{"formula": "aluminum phosphide (AlP)", "sg": "P4₂/mnm", "case": "+3% (100) biaxial strain, out-of-plane dimension fixed", "xc": "r2SCAN meta-GGA", "strain-induced change in total energy [meV/atom]": 23.08, "average in-plane stress (tensile positive) [GPa]": 5.428}
{"formula": "Cs2Li4AsSb", "sg": "Pmm2", "xc": "HSE06 hybrid DFT", "calculated min. direct gap [eV]": 1.250}
{"formula": "In₂Al₄P₃Sb₃", "sg": "P3m1", "case": "-3% (11-20) biaxial strain, out-of-plane dimension fixed", "xc": "r2SCAN meta-GGA", "strain-induced change in total energy [meV/atom]": 23.69, "average in-plane stress (tensile positive) [GPa]": -5.011}
{"formula": "InNiSn", "sg": "F-43m", "xc": "WC", "density of states N(E) averaged over approximately EF ± 0.2 eV [states/eV per atom]": 0.370, "mean Fermi speed [10⁵ m/s]": 9.277}
{"formula": "ordered BeSn₀.₅Ge₀.₅P₂", "sg": "I-4", "case": "cell parameters taken from Be₂SnSiP₄", "xc": "SCAN0", "calculated min. direct gap [eV]": 2.556}
{"formula": "Sc2AsSe", "sg": "P4/mmm", "xc": "DFT (PBEsol)", "atomic volume [Å³ per atom]": 19.7}
{"formula": "RbLi₂Bi", "sg": "R3m", "case": "cell parameters taken from RbLi₂Sb", "xc": "WC", "density of states N(E) averaged over approximately EF ± 0.2 eV [states/eV per atom]": 0.053}
{"formula": "fergusonite lutetium niobate", "case": "ε_[100] = +0.8%, uniaxial", "xc": "r2SCAN meta-GGA", "longest Lu–X distance (X = first-shell neighbor) [angstrom]": 2.369, "strain averaged over the two transverse directions [%]": -0.314}
{"formula": "Zr₂Mo", "sg": "P-3m1", "xc": "rev-vdW-DF2", "remark": "doubtful: it includes the strain energy of another functional's geometry", "enthalpy of formation [eV per atom]": 0.04}
{"formula": "Sr₂O₅I", "sg": "C2", "xc": "HSE06 hybrid DFT", "atomic volume [Å³ per atom]": 18.4}
{"formula": "Cu₄Co₄Pt₂MnNi", "sg": "I4/mmm", "xc": "SOGGA11", "total magnetic moment per atom [μ_B/atom]": 0.98}
{"formula": "MgZn₂O₃", "sg": "I4/mmm", "xc": "rigid-ion Morse (force field)", "atomic volume [Å³ per atom]": 9.2}
{"formula": "TiRuNiAl", "sg": "F-43m", "case": "on the lattice of TiRuRhAl", "xc": "DFT-LDA", "calculated band gap [eV]": 0.00}
{"formula": "TaMoAs₂", "sg": "Imm2", "case": "+1% equibiaxial strain in (100)", "xc": "PET-OMAD-S (machine-learned potential)", "strain-induced change in total energy [meV/atom]": 2.537, "average in-plane stress (tensile positive) [GPa]": 2.357}
{"formula": "LiHfIrGe", "sg": "F-43m", "xc": "r2SCAN meta-GGA", "hole eff. mass (directional harmonic avg.) [mₑ]": 0.613}
{"formula": "Ta₃Mo₃Pt₂", "sg": "R32", "xc": "HSE06 hybrid DFT", "remark": "doubtful", "energy of mixing ΔE_mix (reference states: Mo₃Pt and Ta₃Pt, both in space group Pm-3n) [meV/atom]": -60.41}